H-saturated 4H-SiC(0001) with single-bilayer steps, reaction NH2(g) + H* → NH3(g) (abstraction by a radical) at a surface C atom at a step's edge, 2.62 nm² cell by ωB97M-V//r2SCAN+rVV10 (remark: not checked against measurements) -> adsorption energy before reaction, E(adsorbed) − E(separated) -0.24 eV, net reaction energy including product desorption, from separated reactants to separated products -0.31 eV, reaction energy to the adsorbed product state, referenced to the separated reactants, before desorption -0.58 eV, energy required to desorb the gaseous product 0.27 eV
H/Ge(111), reaction Si2H6(g) + H* → Si2H5* + H2(g) (exchange with a surface group; the molecule's Si atom gives one of its own H atoms to the leaving group, and takes the surface's) at a surface Ge atom, 1.25 nm² cell by ωB97M-V//r2SCAN+rVV10 (remark: not checked against measurements) -> adsorption energy before reaction, E(adsorbed) − E(separated) -0.27 eV, net reaction energy including product desorption, from separated reactants to separated products -0.41 eV, reaction energy to the adsorbed product state, referenced to the separated reactants, before desorption -0.46 eV, energy required to desorb the gaseous product 0.05 eV
clean In0.25Ga0.75N(10-10), reaction NH3(g) → NH2* + H* (dissociative adsorption; NH2 goes to the Ga atom and H to the N atom) at two bonded surface atoms (bare Ga and bare N), 1.39 nm² cell by rev-vdW-DF2//r2SCAN+rVV10 (remark: not checked against measurements; one random arrangement of the alloy) -> adsorption energy before reaction, E(adsorbed) − E(separated) -1.47 eV, energy change on going from the separated reactants to the product -1.81 eV
β-Si$_{3}$N$_{4}$(0001) surface with 6.0 NH$_{2}$/nm² and 6.0 NH/nm², reaction N-H* + Ir(acac)3 → N-Ir(acac)2* + Hacac (first ligand exchange), 1.50 nm² cell by RPBE//r2SCAN+rVV10 (remark: not checked against measurements; a structure isn't fully relaxed) -> adsorption energy before reaction, E(adsorbed) − E(separated) 0.32 eV, net reaction energy including product desorption, from separated reactants to separated products 1.65 eV, energy change from the separated reactants to the separated products, at the energetically preferred site found 1.93 eV, reaction energy to the adsorbed product state, referenced to the separated reactants, before desorption 2.32 eV